Calculated properties

rev-vdW-DF2 gives Sb in place of one Al atom 5.7 Å below the Al-terminated NiAl(100) surface a Δz of Sb from the topmost clean-surface atoms (positive outward) of -5.67 Å, a Sb offset from the lattice site of 0.06 Å, a Sb–Ni nearest-neighbour distance of 2.55 Å, a Sb–Al nearest-neighbour distance of 2.93 Å, an AIM atomic charge q_Sb of -0.06 e and a max. host atom displacement of 0.14 Å. r2SCAN+rVV10 predicts that the reaction Cl* + H* → HCl(g) (recombinative desorption) at two top atoms that face each other across a trough (In-Cl and Sb-H) on otherwise clean InSb(110) (1.80 nm² cell) has a d(Cl–H) at the TS (bond formed) of 1.63 Å, a transition-state interatomic distance of the Sb–H bond broken in the reaction of 1.97 Å, a transition-state interatomic distance of the In–Cl bond broken in the reaction of 2.69 Å and a lower bound on the imaginary mode frequency at the first-order saddle point of 442 1/cm. ωB97M-V/SMD//B3LYP-D4 predicts that the aqueous cleavage of the Si-Si bond of SiH2F-SiH3 (a cluster model of silicon) by F⁻ with NH4⁺ (3 further explicit waters, etchant at 1 mol/L, its parts already together, associative path) (remark: this method missed its lab check) has a relative Gibbs energy of the pre-reactive complex (25 °C, separated reactants as zero) of 23.4 kJ mol⁻¹, a ΔG for forming the first intermediate, an adduct, from the separate reactants at 25 °C of -2.2 kJ mol⁻¹, a Gibbs energy of the second transition state relative to the separated reactants (Si-O forms and Si-Si breaks, 25 °C) of 61.9 kJ/mol, a Gibbs energy of the 2nd intermediate with respect to the infinitely separated reactants at 25 °C (bond ruptured, new group attached to the centre) of 47.4 kJ mol⁻¹, a ΔG‡ of TS3 (step with 2 H transfers) with respect to the separated reactants at 25 °C of 56.8 kJ mol⁻¹ and a Gibbs free energy of the product complex relative to the separated reactants at 25 °C of -109.2 kJ mol⁻¹. r2SCAN-D4//ωB97X-D3(BJ) gives the gas-phase abstraction Ru(MeCp)2 + NH2 → Ru(cyclo[C(CH2)CHCHCHCH])(MeCp) + NH3 (remark: the same calculation in ωB97M-V missed its lab check on activation energies) a ΔH‡ (298 K, doublet path, vs. separated reactants) of 3.8 kJ mol⁻¹. PBEsol ΔSCF on r2SCAN+rVV10 geometries gives an N atom (bonded to 2 C and Sn, and to Si of the surface) of intact adsorbed Sn(NMe2)4 on F/Si(100)-(2×1) (1 ML, one F per dimer atom) (coverage 0.85 × 10¹⁴ cm⁻²) (remark: not checked against measurements; at best metastable, as a reacted form is lower) a XPS chemical shift of N 1s relative to nitrogen bonded to 2 C and Sn in gaseous tetrakis(dimethylamino)tin of 1.86 eV. LAK on r2SCAN geometries predicts that an In atom (bonded to 6 O; 2.46 Å from the defect) (the lower in coupling of 2 such) at interstitial H (charge +1; as a hydroxyl; nearest metals In at 2.5 Å, In at 2.5 Å, In at 2.7 Å, Ga at 2.7 Å and Ga at 2.7 Å) in indium gallium oxide (amorphous, 1 In per 2 Ga) (remark: such values missed their lab check, which had only other elements; a learned potential made the glass; the sign means little, as η is near 1) has an indium-115 quadrupolar coupling C_Q of -195 MHz. r2SCAN predicts that Mo at the metal/ceramic-type coincidence boundary joining Rh(111) to the Si-terminated (111) face of 3C-SiC (substituting for Rh 1.0 Å from the interface plane, one solute atom per 0.75 nm², matched at 4:3 surface cells, rotated by 30°, SiC strained by 0.7% and 0.7%) (remark: not checked against measurements; an idealized interface, with no sites tried inside the SiC) has an energy of the segregated solute minus that of the solute on a substitutional site in bulk Rh of 0.22 eV. r2SCAN ΔSCF on HSE06 geometries predicts that an O atom (bonded to 3 Al at 1.76 to 1.84 Å; 2.2 Å from the defect's centre; 2.8 Å into the amorphous Al2O3 from the interface) at an O vacancy (charge +2; 4.4 Å into the amorphous Al2O3 from the interface) in a stack of amorphous Al₂O₃ on (2̄01) β-Ga₂O₃ (remark: atoms' shifts narrowly missed their lab check; one small model of the interface; the glass has partly ordered; includes this model's interface dipole) has an O 1s core-level binding-energy shift vs. the mean line in undefected β-Ga₂O₃ of 2.66 eV.